DFT results

When C18H36Cl4N8O6Pt (space group P-1) is calculated with r2SCAN+rVV10, the Pt–Cl nearest-neighbor distance is 2.32 angstrom.
When Sr<sub>2</sub>GeS<sub>4</sub> (space group Ama2) is calculated with r2SCAN+rVV10, the Ge–S nearest-neighbor distance is 2.22 angstrom and the Sr–S nearest-neighbor distance is 2.84 angstrom.
When Ba<sub>2</sub>Mg<sub>12</sub>Ag<sub>5</sub> (space group R-3m) is calculated with r²SCAN, the Mg–Ag nearest-neighbor distance is 2.83 angstrom, the NN Ag–Ag separation is 2.87 angstrom and the Ba–Mg nearest-neighbor distance is 3.66 angstrom.
When Tb<sub>2</sub>Os<sub>3</sub>Si<sub>5</sub> (space group P4/mnc) is calculated with r²SCAN, the Os–Si nearest-neighbor distance is 2.40 angstrom and the Tb–Si nearest-neighbor distance is 2.81 angstrom.
We ran r²SCAN on Ca<sub>3</sub>Cu<sub>2</sub>Zn<sub>2</sub>Si<sub>4</sub> (space group Immm) and found that its Cu–Si nearest-neighbor distance is 2.33 angstrom, its Zn–Si nearest-neighbor distance is 2.53 angstrom, its Ca–Cu nearest-neighbor distance is 3.10 angstrom and its Ca–Si nearest-neighbor distance is 3.10 angstrom.
We ran r²SCAN on LaHf<sub>4</sub>N<sub>6</sub> (space group Cmcm) and found that its Hf–N nearest-neighbor distance is 2.04 angstrom and its La–N nearest-neighbor distance is 2.46 angstrom.
When Ra2LaSbO6 (space group Fm-3m) is calculated with r²SCAN, the Sb–O nearest-neighbor distance is 2.00 angstrom, the La–O nearest-neighbor distance is 2.37 angstrom and the Ra–O nearest-neighbor distance is 3.10 angstrom.
We ran r²SCAN on LaPt<sub>3</sub>Al<sub>5</sub> (space group Pnma) and found that its Pt–Al nearest-neighbor distance is 2.46 angstrom and its La–Al nearest-neighbor distance is 3.24 angstrom.
When Ca<sub>3</sub>Co<sub>4</sub>Ga<sub>2</sub> (space group C2/m) is calculated with r²SCAN, the NN Co–Co separation is 2.36 angstrom, the Co–Ga nearest-neighbor distance is 2.42 angstrom and the Ca–Co nearest-neighbor distance is 2.77 angstrom.
When Ag<sub>5</sub>ZnIn (space group P4/mmm) is calculated with r²SCAN, the Ag–Zn nearest-neighbor distance is 2.62 angstrom, the NN Ag–Ag separation is 2.94 angstrom and the Ag–In nearest-neighbor distance is 2.94 angstrom.
When Ti<sub>3</sub>VMo (space group C2/m) is calculated with r²SCAN, the Ti–Mo nearest-neighbor distance is 2.63 angstrom, the V–Mo nearest-neighbor distance is 2.67 angstrom and the Ti–V nearest-neighbor distance is 2.73 angstrom.
We ran r2SCAN+rVV10 on C<sub>14</sub>H<sub>14</sub>O<sub>2</sub>S (space group Pc) and found that its C–H nearest-neighbor distance is 1.08 angstrom, its NN C–C separation is 1.39 angstrom and its O–S nearest-neighbor distance is 1.45 angstrom.
When lanthanum carbide (space group C2/c) is calculated with r²SCAN, the NN C–C separation is 1.28 angstrom and the La–C nearest-neighbor distance is 2.59 angstrom.
When LaRhSn<sub>3</sub> (space group I4mm) is calculated with r²SCAN, the Rh–Sn nearest-neighbor distance is 2.53 angstrom and the La–Sn nearest-neighbor distance is 3.45 angstrom.
When SrPdTe (space group P-6m2) is calculated with r2SCAN+rVV10, the Pd–Te nearest-neighbor distance is 2.66 angstrom and the Sr–Pd nearest-neighbor distance is 3.42 angstrom.
We ran r2SCAN+U+rVV10 on NaFeBr<sub>4</sub> (space group Pnma) and found that its Fe–Br nearest-neighbor distance is 2.33 angstrom and its Na–Br nearest-neighbor distance is 2.94 angstrom.
When CaLaMg<sub>4</sub> (space group Imm2) is calculated with r²SCAN, the NN Mg–Mg separation is 2.97 angstrom, the Ca–Mg nearest-neighbor distance is 3.47 angstrom and the La–Mg nearest-neighbor distance is 3.49 angstrom.
When NaTlCdCl<sub>6</sub> (space group P-31c) is calculated with r2SCAN+rVV10, the Tl–Cl nearest-neighbor distance is 2.60 angstrom, the Cd–Cl nearest-neighbor distance is 2.62 angstrom and the Na–Cl nearest-neighbor distance is 2.80 angstrom.
When LaYIrGe<sub>2</sub> (space group C2/m) is calculated with r²SCAN, the Ir–Ge nearest-neighbor distance is 2.48 angstrom, the Y–Ir nearest-neighbor distance is 2.92 angstrom and the La–Ge nearest-neighbor distance is 3.13 angstrom.
We ran r²SCAN on BaIr<sub>2</sub>Si<sub>2</sub> (space group I4/mmm) and found that its Ir–Si nearest-neighbor distance is 2.37 angstrom and its Ba–Si nearest-neighbor distance is 3.45 angstrom.
We ran r2SCAN+U on BaMn<sub>2</sub>TiSi<sub>2</sub>O<sub>10</sub> (space group P2<sub>1</sub>/m) and found that its Si–O nearest-neighbor distance is 1.60 angstrom, its Ti–O nearest-neighbor distance is 1.71 angstrom, its Mn–O nearest-neighbor distance is 1.87 angstrom and its Ba–O nearest-neighbor distance is 2.74 angstrom.
When Sc<sub>3</sub>Pd<sub>2</sub>Au<sub>3</sub> (space group P-62m) is calculated with r²SCAN, the Sc–Pd nearest-neighbor distance is 2.74 angstrom and the Pd–Au nearest-neighbor distance is 2.82 angstrom.
When C<sub>14</sub>H<sub>14</sub>Cl<sub>4</sub>O (space group P-1) is calculated with r2SCAN+rVV10, the C–H nearest-neighbor distance is 1.09 angstrom, the C–O nearest-neighbor distance is 1.22 angstrom, the NN C–C separation is 1.51 angstrom and the C–Cl nearest-neighbor distance is 1.78 angstrom.
When Sc<sub>2</sub>AsTe (space group R-3m) is calculated with r²SCAN, the Sc–As nearest-neighbor distance is 2.71 angstrom and the Sc–Te nearest-neighbor distance is 2.99 angstrom.